DFT results

Crystal & Space group & Case & Theory & Remark & Result \\
\hline
one Re atom on free-standing monolayer 1T-ZrS2 with one S vacancy in the upper face & - & - & HSE06+rVV10 on r2SCAN+rVV10 geometries & not checked against measurements; a trap on the path costs more to leave & E$_b$(top→bottom) through the sheet, referenced to the landing site 1.28 eV; penetration barrier from below, relative to the landing site 2.24 eV \\
monoclinic O$_2$Zr & No. 14 & point defect Tc$_{\mathrm{Zr}}$, total magnetization (μB): 3 for q = 0, 2 for q = -1 & HISS & such values missed their lab check & vertical photoluminescence energy for electron capture at charge 0 0.87 eV; vertical photoionization energy for electron emission from charge state -1 2.72 eV \\
W(110) with O occupying threefold hollows at half-monolayer coverage, (2×1) & - & band of the Hf-O stretch of O bonded to Hf and two W (mixed with the W-O stretch of O bonded to Hf and two W; one mode per cell) at the reacting site after the step HfCl4 → HfCl3* + Cl*, slab model with a cell area of 1.1 nm² & r2SCAN+rVV10 & such values missed their lab check in r2SCAN+rVV10; the product may have lower forms & harmonic frequency ω 658 1/cm \\
amorphous In-Zn-O with In:Zn = 2:1 & - & O atom (bonded to 3 In and 1 Zn; 2.72 Å from the defect) at an O vacancy holding one H (charge +1; as H on metal; the missing O was bonded to 2 In and 2 Zn; nearest metals Zn at 1.8 Å, Zn at 2.0 Å, In at 2.1 Å, In at 3.0 Å and In at 3.7 Å) & DFT (r2SCAN) & not checked against measurements; a learned potential made the glass; includes a lasting rearrangement of the glass; without the cell's charged background, about 0.2 eV higher per unit of positive charge; with the core hole its sign may differ & initial-state chemical shift of the O 1s binding energy from its mean in the defect-free film -0.12 eV; O 1s binding energy shift without final-state effects, relative to the same atom in the absence of the defect 0.27 eV \\
hydroxylated anatase TiO$_2$(001) (4.7 terminal OH nm⁻²) & - & reaction O-H* + TiCp(NMe2)3 → O-Ti(NMe2)3* + CpH (first ligand exchange), 1.28 nm² simulation cell & r2SCAN+rVV10 & not checked against measurements; charge probably enters the slab's conduction band, so it's sensitive to the k-mesh and method & adsorption energy before reaction (negative if bound) -0.77 eV \\
wurtzite OZn & - & nearest-neighbor Na$_{\mathrm{Zn}}$–V$_{\mathrm{O}}$ pair, charge +1, C1 but nearly Cs symmetry, atom: the defect's Na, with 3 O as neighbours & DFT (r2SCAN) & - & on-site IFC along the stiffest principal axis (rest of the lattice fixed) 6.86 eV/Å²; middle eigenvalue of the on-site force-constant matrix with all other atoms held fixed 5.87 eV/Å²; on-site IFC (softest axis, other atoms fixed) 2.91 eV/Å² \\
AlN(0001) with 0.75 F per top-layer Al atom & - & C atom (bonded to 3 H and Al, and to Al of the surface) of intact adsorbed AlMe2Cl, coverage 1.00 × 10¹⁴ cm⁻² & r2SCAN+rVV10 & the slab has an unscreened polarization field; at best metastable, as a reacted form is lower; a bond of the surface opens & C-H bond length (min) 1.10 Å; longest C–H bond 1.11 Å; carbon–aluminum bond length 2.00 Å; interatomic distance of the C-Al bond (adsorbate to substrate) 2.10 Å; z − z(top heavy atom of the adsorbate-free surface) 0.4 Å \\
CoCp(CO)2 adsorbed on GaN(0001), with NH2 on three in four of the top Ga atoms and NH3 on the rest & - & coverage 0.95 per nm², intact & r2SCAN+rVV10 & the slab has an unscreened polarization field & Bader net charge on the adsorbed molecule or its fragments -0.02 e; shift in the local vacuum level above the surface upon adsorption -0.38 eV \\
hexagonal B$_2$Ti & No. 191 & vanadium diffusion via vacancies, replacing titanium, with a titanium-site vacancy as its partner & PBEsol on r2SCAN geometries & not checked against measurements; may not be converged with the cell's size & binding energy of the solute–vacancy pair (positive values mean binding) 0.26 eV \\
the reaction MoBr4* → MoBr3* + Br* on Mo(110) precovered with 14.3 Al per nm² & - & 1.12 nm² cell & rev-vdW-DF2 & - & breaking Mo-Br bond distance at the TS 3.65 Å; magnitude of the imaginary frequency at the transition state in the rigid-slab approximation 35 1/cm; q$_{ads}$(TS), net Bader charge -3.00 e; zero-point vibrational energy correction to the forward reaction barrier -0.01 eV \\
3C-CSi & - & point defect Ga$_{\mathrm{Si}}$, total magnetization (μB): 1 for q = 0, 0 for q = -1 & HISS & such values missed their lab check & vertical photoluminescence energy for electron capture at charge 0 1.72 eV; E$_{opt}$ (vertical), hole photoionization to the valence band from charge 0 1.03 eV \\
rearranged bare β-Si$_3$N$_4$(0001) after hydrogen adsorption to a coverage of 12.0 nm⁻² & - & in-plane supercell area: 1.50 nm2 & r2SCAN+rVV10 & a rebuilt layer, which a real surface needn't reach & valence band edge of the top half of the slab, referenced to the vacuum level -5.16 eV; CBM of the slab's upper half vs. vacuum -0.58 eV \\
cubic AlCo & No. 221 & Br bound to the Co vacancy, Br coordination: 8 Al + 6 Co, vacancy E$_f$ included, Br ref.: HBr with H$_2$ evolved, Co ref.: pure element & RPBE on rescaled r2SCAN geometries & not checked against measurements; run without spin, though r2SCAN would give the crystal moments & solution energy without ZPE correction 6.13 eV; E$_{sol}$ incl. r2SCAN ZPE 6.14 eV \\
amorphous phase of In-Ga-Zn-O with 2:1:2 cation stoichiometry & - & O atom (bonded to 2 In and 1 Zn; to 2 In, 1 Ga and 1 Zn without the defect; 3.42 Å from the defect) at interstitial H (charge -1; as a hydroxyl; nearest metals In at 2.6 Å, In at 2.7 Å, Ga at 2.7 Å, In at 2.8 Å and In at 3.0 Å) & HSE06 on r2SCAN geometries & such values missed their lab check; a learned potential made the glass; it may ionize in a larger cell; metals trap two of the electrons, and in HSE06 such forms are almost never as stable as charge +1; includes a lasting rearrangement of the glass & C_Q(¹⁷O) 4.72 MHz \\
Ir(hfac)(CO)$_2$* → Ir(CF$_3$C(O)CC(CF$_3$)O)(CO)$_2$* + H* on Ir(211) with 7.7 CO nm⁻² preadsorbed & - & 1.82 nm² cell, hfac: hexafluoroacetylacetonate & RPBE//rev-vdW-DF2 & - & transition-state energy relative to the gas-phase reactant 4.75 eV; E$_{TS}$(covered) − E$_{TS}$(clean), both relative to the gas phase 4.70 eV \\
cubic diamond (C) & - & nearest-neighbor Be$_{\mathrm{C}}$–V$_{\mathrm{C}}$ pair, charge-state-specific ground-state geometry & hybrid DFT (HSE06) & - & relaxation volume (charge state -1, electron reservoir at the VBM) 0.8 Å^3; relaxation volume for q = -1, E$_F$ at the CBM -0.1 Å^3; min. slope of formation energy vs. (001) biaxial tensile strain across orientational variants of the defect, q = -1, E$_F$ = VBM -53 meV/%; largest (most positive) strain derivative of the formation energy among defect orientations, (001) biaxial tension, charge state -1, Fermi level at the valence band maximum -18 meV/%; lowest slope of formation energy vs. tensile strain among defect orientations, uniaxial stress along [110], charge -1, Fermi level at the valence band maximum -140 meV/%; max ∂E$_{form}$/∂ε for [110] uniaxial stress, tension positive, maximum taken over orientations, charge state q = -1, ε$_F$ = VBM 87 meV/% \\
cubic Al$_3$As$_4$In & No. 215 & point defect Ta$_{\mathrm{Al}}$, atomically ordered alloy & DD-RSH-CAM & - & nearest-neighbor Ta-As distance (charge state +2) 2.48 Å; displacement of Ta from the lattice site in charge state +2 0.02 Å; nearest-neighbor Ta-As distance (charge state +1) 2.51 Å; displacement of Ta from the lattice site in charge state +1 0.01 Å; nearest-neighbor Ta-As distance (charge state 0) 2.54 Å; displacement of Ta from the lattice site in charge state 0 0.01 Å \\
transition state of the gas-phase reaction Hf(CH3)2Cp2 + cyclo[OSiH2OSiH2OSiH2OSiH2] → Hf(OSiH2OSiH2OSiH2OSiH2(cyclo[CHCHCHCHCH]))(CH3)2Cp & - & singlet path; second reactant: a molecular model of a siloxane ring of four Si; surface modeled: silica & ωB97X-D3(BJ) & another of the model's groups binds in the highest saddle, which may lie too low & length of the breaking Hf–C bond 2.61 Å; breaking-bond Hf-C MBO 0.60; length of the breaking Si–O bond 1.75 Å; breaking-bond Si-O MBO 0.77; r(Hf–O) for the bond being formed 2.19 Å; Mayer's bond order for the nascent hafnium-oxygen bond 0.36 \\
O on C's site near the interface of SiO2 on the polar faces of 4H-SiC & - & 0.1 Å into the amorphous SiO2 from interface 2, the C face, (000-1), of 4H-SiC against SiO2, at a site bonded to 4 Si & hybrid DFT (HSE06) & one site in one model & total spin moment in charge state +1 1 μ_B; shortest bond distance from the O atom, to a neighbouring Si, charge state +1 1.757 Å; IAO charge of the O atom, charge state +1 -0.81 e; highest Hirshfeld atomic spin density, on Si, q = +1 0.41 μ_B \\
cubic NW & No. 221 & diffusion of interstitial C, path through substitutional C formed by N kick-out, CH$_4$/H$_2$ atmosphere with 1 bar of each gas, ideal dilute behaviour assumed, compound formation excluded & RPBE + harmonic transition-state theory on rescaled r2SCAN geometries and vibrations & not checked against measurements; a lower path may have been missed; reaching this path from the most stable site may cost more; beyond the dilute limit, so only a formal value & common logarithm of the permeability coefficient in atoms per metre per second at 800 °C -2.5 \\
*SiIOH → *SiOH + *I on Mo$_5$Si$_3$(110) (Si-terminated) & - & - & optB88-vdW//rev-vdW-DF2 & the same calculation in rev-vdW-DF2 missed its lab check & activation energy (E$_a$) relative to the adsorbed reactant state 0.32 eV \\
argutite (GeO$_2$) & - & point defect Zn$_{\mathrm{Ge}}$, total spin moment of 2 μB in the 0 charge state and 1 μB in the -1 charge state, with a metastable structure in the 0 charge state & DD-r2SCAN & a lower electronic state was found; a real capture probably passes through an excited state; from an extrapolated curve; such barriers missed their lab check, and real ones can be far lower & classical electron-capture energy barrier from the crossing of the configuration-coordinate curves, initial charge 0 0.87 eV; E$_b$ (Marcus), electron capture, q = 0 0.52 eV; classical hole-capture energy barrier from the crossing of the configuration-coordinate curves, initial charge -1 0.03 eV; non-radiative hole-capture barrier by Marcus theory, starting from charge state -1 0.01 eV \\
reaction 6 [AlH(CH3)2]2(g) + 1/2 [ScBr3]2(g) → Al3Sc(s) + 6 Al(CH3)3(g) + 3 Al(CH3)2Br(g) + 6 H2(g) & - & - & optB88-vdW//rev-vdW-DF2 & this method missed its lab check, putting depositions too far uphill & electronic energy change of the reaction, ΔE 4.48 eV; ΔG$_{rxn}$ (200 °C, each gas at 1 bar) -1.70 eV; ΔG$_{rxn}$ (300 °C, each gas at 1 bar) -2.88 eV; ΔG$_{rxn}$ (400 °C, each gas at 1 bar) -4.06 eV \\
am-InGaZnO$_4$ & - & Zn atom (neighbours O at 1.90, 1.92 and 2.01 Å; nearest metal In at 2.95 Å; 1.65 Å from the defect) with the most spin in its sphere at an O vacancy with one H 3.5 Å away (charge 0; as H on metal; the missing O was bonded to 1 In, 1 Ga and 2 Zn; the metals nearest to the vacant site are Zn at 1.6 Å, Ga at 2.1 Å, Zn at 2.2 Å, Zn at 2.2 Å and Zn at 3.6 Å) & LAK on r2SCAN geometries & a learned potential made the glass; this form is never the stable one in HSE06 & s-channel spin population in the atom's projector augmented-wave sphere 0.028 electrons; p contribution to the atom's net spin in its projector augmented-wave (PAW) sphere 0.040 electrons; d-projected spin population within the atomic PAW sphere 0.008 electrons \\
SiH$_3$N(CH$_3$)$_2$* → SiH$_2$N(CH$_3$)$_2$* + H* step on Si-terminated CoSi$_2$(111) at a PF$_3$ precoverage of 1.8 nm⁻² & - & periodic surface cell of 1.12 square nanometres & RPBE//rev-vdW-DF2 & any barrier to entering the layer is left out & transition-state energy relative to the gas-phase reactant 0.79 eV \\
hydrogen interstitial defect in a-In-W-O, In/W = 5/1 & - & sample-averaged value & HSE06 (relaxed in HSE06) & a learned potential made the glass; not checked against measurements; the RPA puts such levels lower in energy; single trapped electrons weren't searched, and may be lower in hybrids & thermodynamic transition level (+1/-1) below E$_C$ (most favorable site per charge state, only hydride configurations at q = -1) -0.64 eV; energy of the conduction band minimum relative to the (+1/-1) transition level, between each charge state's most favourable site -0.20 eV \\
the reaction TaI2* → TaI* + I* on Al-terminated Al3Ta(110) precovered with 17.2 Al per nm² & - & 1.4 nm² cell & RPBE//rev-vdW-DF2 & the top lies below the separated reactants or products & E$_{TS}$(covered) − E$_{TS}$(clean), both relative to the gas phase 0.00 eV \\
amorphous phase of In-Ga-Zn-O with 1:4:1 cation stoichiometry & - & O atom (of a hydroxyl; neighbours Ga at 1.83 Å (which has 4 O), Zn at 2.01 Å (5 O); H at 1.008 Å; 1.01 Å from the defect) at interstitial H (charge +1; as a hydroxyl; nearest metals Ga at 2.3 Å, Ga at 2.4 Å, Zn at 2.5 Å, Zn at 2.6 Å and Ga at 3.1 Å) & r2SCAN ΔSCF & a learned potential made the glass; without the cell's charged background, about 0.2 eV higher per unit of positive charge & O 1s core-level binding energy shift relative to the O average in the defect-free film 1.48 eV \\
the reaction Al(dmap)Cl* → AlCl* + dmap* on Al-terminated NiAl(100) & - & dmap: 1-dimethylamino-2-propoxide & rev-vdW-DF2 & DFT didn't follow the whole path & breaking Al-O bond distance at the TS 2.63 Å; magnitude of the imaginary frequency at the transition state in the rigid-slab approximation 124 1/cm; q$_{ads}$(TS), net Bader charge -1.40 e; zero-point vibrational energy correction to the forward reaction barrier -0.04 eV \\
gas-phase dissociation CoCp(py)⁻ → Co(py) + Cp⁻ & - & py: pyridine & ωB97M-V//ωB97X-D3(BJ) & not checked against measurements; spin-contaminated & dissociation energy at 0 K 2.39 eV \\
hydroxylated monoclinic HfO2(001), with 7.6 bridging OH per nm², then modified (OH replaced by Cl: 0.9 per nm²) & - & recoil ejection of HfCl from the surface, kick along the outward normal to the group HfCl as a whole with ligands that it shared with its neighbours, which has 5 Hf-O and 1 Cl-Hf bonds to the surface and whose Hf lies 1.80 Å below the highest atom, 1.06 nm² cell at 0 K & RPBE on r2SCAN geometries & not checked against measurements & ΔE for removal of neutral HfCl to infinity (all atoms frozen) 17.50 eV \\
quartz (O$_2$Si) & No. 154 & nearest-neighbor Zr$_{\mathrm{Si}}$–O$_{\mathrm{i}}$ pair, charge +1, spin 1/2, about C1 symmetry, nucleus: Si with 4 O at 1.60 to 1.64 Å, 3.52 Å from the atom with the most spin & hybrid DFT (HSE06) & the isotropic part lacks core polarization & weakest principal silicon-29 hyperfine coupling 0.10 MHz; intermediate-magnitude principal value of the ²⁹Si hyperfine tensor 0.12 MHz; largest-magnitude principal value of the ²⁹Si hyperfine tensor -0.82 MHz \\